Calculated properties

| Formula | Space group | System | Theory | Result |
|---|---|---|---|---|
| ordered Cd0.5Zn0.5S | P3m1 | neutral native Zn interstitial (Zn_i), cell size N_atoms = 36 | DFT (LDA) | calculated widest gap near the Fermi level 0.737 eV; calculated gap between filled and empty levels 0.737 eV |
| BiSi2NbO8 | I-4m2 | Si-site vanadium (site 1 of 2), on 1 of 6 sublattice sites | hybrid DFT (HSE06) | calculated widest gap near the Fermi level 0.675 eV; calculated gap between filled and empty levels 0.015 eV; net spin moment of the cell 1 μB; largest spin moment on one atom 0.518 μB |